When the tetragonal polymorph of ZrO2 (P42/nmc) with titanium replacing 6.25% of the host cations (polar-phase (111) in-plane lattice, ε∥ = -3%, this phase in its lowest-energy epitaxial orientation, single quasirandom Zr30Ti2O64 supercell) is calculated with r²SCAN+rVV10 (remark: the tetragonal cell is distorted, and is tetragonal only on average), the effective coordination number (ECN) of Ti is 4.5, the average bond distance of Ti to its bonded neighbors is 1.909 angstrom, the effective coordination number (ECN) of Zr is 6.4, the average bond distance of Zr to its bonded neighbors is 2.133 angstrom, the effective coordination number (ECN) of O is 3.1 and the average bond distance of O to its bonded neighbors is 2.116 angstrom. We ran HSE06 ΔSCF on r²SCAN+rVV10 geometries on an Al atom (in AlClH2N; bonded to N and Cl, and to 3 N of the surface) of the adsorbed product of the step N-AlMeCl* + NH3 → N-AlCl(NH2)* + CH4 (earlier: AlMe2Cl monomer binds at N-H and loses Me as CH4) on β-Si3N4(0001) slab terminated by 6.0 NH2 and 6.0 NH per square nanometer of surface (surface coverage 0.67 nm⁻²) (remark: its lab check passed, but had no case like this; its calibration, in a metal, may not carry over; the product may have lower forms) and found that its Al 2p3/2 core-electron binding energy (CEBE) from the adsorbate-free substrate's vacuum level on a scale anchored to one measured line is 77.54 eV. We ran DFT-r2SCAN on a peroxy linkage formed by self-trapped holes (charge state +2) in an amorphous oxide of In and Zn in the atomic ratio 1:3 (charge +2, as a peroxide ion, with O bonded to Zn at 1.96 Å, Zn at 2.02 Å, Zn at 2.08 Å, and O bonded to Zn at 2.10 Å, Zn at 2.14 Å, Zn at 2.32 Å) (remark: a learned potential made the glass; the holes would rather be in the valence band) and found that its length of the O-O bond is 1.526 angstrom, its harmonic frequency of the defect's highest localized mode with the host clamped is 779 cm^-1 and its mean QTAIM charge of those O atoms is -0.71 e. When an O vacancy in an a-HfO2 stack contacted on both sides by Ti3AlC(001) electrodes (interface #1, 6.1 Å from the electrode's outermost atomic layer, in amorphous HfO2, CN = 3 (Hf), 7.2×10¹³/cm²) is calculated with LAK (remark: one site in one model), the equilibrium defect charge state at the electrode's Fermi level is 0.00 e and the Bader electrons gained by the electrode from the defect is 0.05. When the gas-phase formation of Zr(SiH3)Cl3 and HCl from ZrCl4 and SiH4 by silylation is calculated with transition-state theory with Eckart tunneling on ωB97M-V//ωB97X-D3(BJ) (remark: not checked against measurements), the log10 of the per-collision reaction probability at 100 °C in the high-pressure limit is -31.2, the log10 of the per-collision reaction probability at 200 °C in the high-pressure limit is -25.2, the log10 of the per-collision reaction probability at 300 °C in the high-pressure limit is -21.2 and the log10 of the per-collision reaction probability at 400 °C in the high-pressure limit is -18.4. We ran HSE06 ΔSCF on r²SCAN+rVV10 geometries on an Al atom (bonded to 3 C) of gaseous trimethylaluminium (AlMe3) (isolated, in vacuum) (remark: its lab check passed, but lacked some of these elements) and found that its Al 2p3/2 binding energy shift relative to Al bonded to 3 Cl in gas-phase AlCl3 is -3.34 eV. When CH3C(C)C(CH2)O* dissociation to CH3C(C)C(CH)O* + H* at the (0001) surface of ruthenium is calculated with RPBE//rev-vdW-DF2 (remark: not checked against measurements), the reaction energy E_rxn, non-interacting separate adsorbates is -0.14 eV. We ran LAK on r²SCAN geometries on an O atom (bonded to 3 In at 2.05 to 2.09 Å) in amorphous In-Ga-Zn-O (In:Ga:Zn = 3:1:1) (defect-free, melt-quenched sample 2) (remark: such values missed their lab check; a learned potential made the glass) and found that its ¹⁷O quadrupole coupling constant (C_Q) is 3.23 MHz. We ran rev-vdW-DF2//r²SCAN+rVV10 on the reaction [C6H17N2Si]* + MoO2(acac)2 → acac* + [C6H17N2Si]MoO2(acac)* (MoO2(acac)2 = bis(acetylacetonato)dioxomolybdenum) at a full inhibitor layer of bis(dimethylamino)dimethylsilane (bound by SiMe2(NMe2)2 → SiC6H17N2* + ½ H2; 2.0 per nm²) on clean (110) surface of molybdenum (A = 1.54 nm² per cell) (remark: not checked against measurements; from a constrained structure, not a true saddle; the adsorbed precursor is ionized, so this holds only at about one per cell) and found that its activation barrier relative to the adsorbed state is 4.01 eV. When Ge_2O≡Ge dangling bond near the Ge(001)/HfO2 interface (0.4 Å into the Ge from interface 2, the lower (001) face of Ge against HfO2, total charge +1, reaction: Ge-H + H on an anion → bare Ge + H2) is calculated with r²SCAN + harmonic transition-state theory (remark: one path at one site in one model; the end is hardly a minimum; the end differs between HSE06 and r2SCAN; only H's modes are counted; no tunnelling; not checked against measurements), the kH/kD for the reverse reaction at 125 °C is 1.5 and the kH/kD for the reverse reaction at 400 °C is 1.4. We ran ωB97M-V/C-PCM//B3LYP-D4 with no outer waters on the aqueous equilibrium [Bi(NH3)(H2O)7]³⁺ + NH3 ⇌ [Bi(NH3)2(H2O)6]³⁺ + H2O (remark: the same calculation in ωB97M-V/SMD missed its lab check) and found that its log10 of the complex formation constant at 25 °C is 7.1. We ran harmonic transition-state theory on optB88-vdW//rev-vdW-DF2 on the reaction SiC* → C* + Si* on Al-terminated Al3Ti(110) (remark: the same calculation in rev-vdW-DF2 missed its lab check on barriers) and found that its log10 k_fwd (s⁻¹) at 200 °C is 2.4, its log10 k_fwd (s⁻¹) at 300 °C is 4.3, its log10 k_fwd (s⁻¹) at 400 °C is 5.6 and its base-10 logarithm of the per-site reverse rate constant in s⁻¹ at 300 °C and unit coverages is 9.4. When Ta(HBr)(NH2)Br2* decomposition to Ta(NH2)Br2* and HBr* over the N-terminated (10-11) facet of epsilon-TaN is calculated with optB88-vdW//rev-vdW-DF2 (remark: this method puts whole depositions too far uphill), the reaction energy E_rxn, non-interacting separate adsorbates is -0.52 eV. We ran r²SCAN+rVV10 on the reaction Si-CH3 + H2S → Si-SH + CH4 of one molecule with one Si-CH3 bond in organosilicate glass (SiCOH) with two methyl groups to three Si (modelled as Si27C18O45H54) (at one 1.84 Å bond picked as typical, with the attacked Si bonded to 3 O and 1 C, and the leaving C to 3 H and 1 Si at angles of 111°, 111° and 111° to the bond) (remark: this method missed its lab check on reaction energies; the glass is a bond-switching model) and found that its final-state energy relative to the free reactant molecule and pristine glass (by-product in the gas phase, negative if exoergic) is -0.66 eV. When an O atom (bonded to 3 Ga; 3.33 Å from the defect) at an O vacancy (charge +2; the missing O was bonded to 2 In and 1 Zn; nearest metals Zn at 2.0 Å, In at 2.1 Å, In at 2.3 Å, Zn at 2.7 Å and Zn at 3.1 Å) in InGaZnO4 in the amorphous phase is calculated with HSE06 on r²SCAN geometries (remark: such values missed their lab check; a learned potential made the glass), the ¹⁷O quadrupole coupling constant (C_Q) is 4.74 MHz. When the OH⁺ + SnH3 + 2e⁻ fragmentation channel of gas-phase SnH3(OH) under electron impact is calculated with CCSD(T)//ωB97X-D3(BJ) (remark: not checked against measurements), the thermodynamic threshold (T = 0 K) is 16.82 eV. When the cleavage of the Si–N bond of the silicon nitride cluster model Si(NH2)2(OH)-NH2 by HF in aqueous solution (microsolvated by 3 extra waters, 1 mol/L etchant, associative route) is calculated with ωB97M-V/SMD//B3LYP-D4 (remark: this method missed its lab check; ωB97M-V's Si-N barriers are far below those from measured etch rates), the gas-phase electronic contribution to the activation free energy at 25 °C is 30.9 kJ mol⁻¹, the continuum solvation component of the Gibbs free energy barrier at 25 °C is -7.6 kJ mol⁻¹, the zero-point correction to the Gibbs free energy barrier at 25 °C is -0.1 kJ mol⁻¹, the thermal enthalpy term in the activation free energy at 25 °C is 0.3 kJ mol⁻¹ and the entropic contribution (−TΔS‡) to the Gibbs free energy of activation at 25 °C is -3.7 kJ mol⁻¹. When NbTe4 (P4/mcc) (r2SCAN lattice parameters and atomic positions) is calculated with DFT-PBEsol (remark: without dispersion, so weakly bound layers or chains may lie too far apart), the average carrier speed at the Fermi level is 4.41 ×10⁵ m/s. When the reaction Zr(cyclo[CCHCHCHCH])(N(CH3)2)3* → Zr(N(CH3)2)3* + cyclo[CCHCHCHCH]* on Si-terminated ZrSi2(021) (axes c < a < b) is calculated with rev-vdW-DF2 (remark: this method missed its lab check), the forward barrier Ea,fwd, referenced to the adsorbed reactant is 1.22 eV. We ran HSE06 ΔSCF on r²SCAN geometries on a random atom in amorphous In-Zn oxide (In:Zn = 1:5) (defect-free) (remark: not checked against measurements; a learned potential made the glass) and found that its highest of 16 site-resolved oxygen 1s binding-energy shifts, with the oxygen mean in the defect-free film taken as zero is 0.68 eV, its intersite spread in the chemical shift of the O 1s photoelectron binding energy (1σ, 16 sites) is 0.35 eV, its O 1s core-level shift (CLS) from the mean O 1s binding energy of the defect-free film, averaged over the 3 sites with 2 In and 2 Zn nearest neighbours is -0.24 eV, its O 1s core-level shift (CLS) from the mean O 1s binding energy of the defect-free film, averaged over the 7 sites with 1 In and 3 Zn nearest neighbours is 0.21 eV, its O 1s ⟨ΔEb⟩ over the 5 sites with bonds to 4 Zn (zero at the mean O binding energy of the film without defects) is -0.01 eV and its ΔEB(Zn 2p) relative to the Zn average in the defect-free film (mean of 4 sites) is 0.06 eV. When BHI2* dissociation to BI2* + H* at the (111) surface of copper is calculated with optB88-vdW//rev-vdW-DF2 (remark: the same calculation in rev-vdW-DF2 missed its lab check; only an estimate, as no saddle converged), the forward barrier Ea,fwd, referenced to the adsorbed reactant is 0.08 eV and the transition-state energy relative to the gas-phase reactant is -0.60 eV. When an isolated pair of neutral As and Hg atoms (lowest electronic state found, head-on collision, by centre-of-mass energy) is calculated with scalar-relativistic LDA (remark: not checked against measurements), the r_min(E = 1 eV) is 2.028 angstrom, the r_min(E = 3 eV) is 1.875 angstrom, the r_min(E = 10 eV) is 1.658 angstrom, the r_min(E = 30 eV) is 1.428 angstrom, the r_min(E = 100 eV) is 1.165 angstrom and the r_min(E = 300 eV) is 0.932 angstrom. When the Si + P system (two neutral atoms in free space) (lowest-energy electronic state found) is calculated with scalar-relativistic r²SCAN, the HOMO eigenvalue at an interatomic distance of 0.125 Å is -4.38 eV, the HOMO eigenvalue at an interatomic distance of 0.15 Å is -4.88 eV, the HOMO eigenvalue at an interatomic distance of 0.2 Å is -5.64 eV, the HOMO eigenvalue at an interatomic distance of 0.25 Å is -5.88 eV, the HOMO eigenvalue at an interatomic distance of 0.3 Å is -5.07 eV and the HOMO eigenvalue at an interatomic distance of 0.35 Å is -6.64 eV. We ran r²SCAN+rVV10 on Sc,Ta-codoped polar orthorhombic ZrO2 (Pca2₁) with 3.12% Sc and 3.12% Ta on the cation sites (zero pressure, one Zr30ScTaO64 SQS) (remark: not checked against measurements) and found that its theoretical band-gap energy (counting any defect levels) is 4.13 eV. We ran HSE06 on r²SCAN geometries on an O atom (bonded to 4 Zn; 3.54 Å from the defect) at an O vacancy (charge 0; the missing O was bonded to 2 Ga and 1 Zn; nearest metals Ga at 1.4 Å, Ga at 1.6 Å, Zn at 1.7 Å, Ga at 3.1 Å and Ga at 3.5 Å) in amorphous In-Ga-Zn-O (In:Ga:Zn = 1:1:4) (remark: such values missed their lab check; a learned potential made the glass) and found that its ¹⁷O quadrupole coupling constant (C_Q) is -2.86 MHz. When HF2⁻-mediated Si–Ge bond scission in the SiGe model cluster SiH(GeH3)(SiH3)-GeH3 in water (microsolvated by 3 extra waters, 1 mol/L etchant, associative route) is calculated with ωB97M-V/SMD//B3LYP-D4 (remark: this method missed its lab check; ωB97M-V's barriers for Ge and SiGe are far above those from measured etch rates), the Gibbs energy of activation at 25 °C taken as the largest increase from the reactants or any preceding minimum is 95.0 kJ mol⁻¹, the log₁₀(k_TST/s⁻¹) per bond (25 °C, [etchant] = 1 M) is -3.8 and the log10 k_Eyring (second order, per bond, k in L mol⁻¹ s⁻¹, dilute limit, 25 °C) is -3.8. When the Nb + Bi system (two neutral atoms in free space) (spin-polarized (unrestricted), lowest state found) is calculated with scalar-relativistic LDA (remark: unlike r2SCAN's), the number of excess majority-spin electrons at a distance of 1.3 Å is 0.00 and the number of excess majority-spin electrons at a distance of 1.5 Å is 2. We ran PBE0-D3(BJ)//ωB97X-D3(BJ) on the gas-phase dissociative ionization e⁻ + WF5(NHMe) → WF4(NHMe)⁺ + F + 2 e⁻ (remark: not checked against measurements) and found that its thermodynamic threshold (T = 0 K) is 12.50 eV. When a vacuum-separated ZrO2 (110) slab containing 8 cation layers and constructed from the monoclinic structure (space group P21/c) (added O coverage of 1 per 39 Å² on each face, bound as peroxide) is calculated with r²SCAN+rVV10 (remark: not checked against measurements), the mean surface M–(μ_3-O) bond distance is 2.13 angstrom, the average q_Bader of surface O bound to 3 cations is -1.30 e, the mean bond length of peroxide O bound to 2 cations (at the surface) is 2.22 Å and the mean Bader charge of peroxide O bound to 2 cations (at the surface) is -0.69 e. We ran PBEsol + defect scattering theory on argon displaced off-center from the niobium lattice site in Nb (Im-3m) and found that its Δρ0/c in the dilute limit is 6.14 μΩ cm per at.%. We ran rev-vdW-DF2 on PF3 adsorbed on the Co(0001) surface and found that its d_min(P–Co), adsorbate P to surface Co is 2.06 angstrom and its F–P bond length in the adsorbate is 1.59 angstrom. When Ga,Ta-codoped polar orthorhombic HfO2 (Pca2₁) with 12.5% Ga and 12.5% Ta on the cation sites (zero external stress, single Hf24Ga4Ta4O64 SQS cell, concerted ferroelectric switching via tetragonal geometry) is calculated with HSE06 on r²SCAN+rVV10 geometries (remark: not checked against measurements; the tetragonal structure is distorted), the energy barrier for polarization reversal is 14.2 meV per formula unit.